Simulation summary

Task: estimate the r2SCAN meta-GGA result for tetragonal manganese aluminum silicide (Mn₄Al₃Si₅) in P4mm (remark: the magnetic order is undecided).
Answer: net magnetization 0.00 Bohr magnetons per atom

Task: estimate the rev-vdW-DF2 result for cubic Na₃Li₃Sb₂F₁₂ in Ia3̄d.
Answer: net magnetization 0.00 Bohr magnetons per atom

Q: What does r2SCAN meta-GGA give for cubic Ti-Mo compound Ti₃Mo in Fm3̄m?
A: The net magnetization is 0.67 Bohr magnetons per atom.

Task: estimate the r²SCAN+U result for rhombohedral nickel manganese oxide (NiMnO₃) in R3c.
Answer: net magnetization 0.20 Bohr magnetons per atom
Measurements on NiMnO3 (R-3) find a saturation moment per atom of 0.152 μB (0 K).

Task: estimate the r2SCAN meta-GGA result for cubic lithium barium iridium fluoride (LiBaIrF₆) in F4̄3m.
Answer: net magnetization 0.00 Bohr magnetons per atom

Task: estimate the r2SCAN meta-GGA result for hexagonal Mg₂TiTaWN₅ in P6₃mc.
Answer: net magnetization 0.00 Bohr magnetons per atom

Q: What does HSE06 hybrid DFT give for rhombohedral copper gold niobium selenide (Cu₃Au₃Nb₂Se₈) in R3m?
A: The net magnetization is 0.00 Bohr magnetons per atom.

Task: estimate the r2SCAN meta-GGA result for orthorhombic Ag₂Te₂O₇ in Imma.
Answer: net magnetization 0.00 Bohr magnetons per atom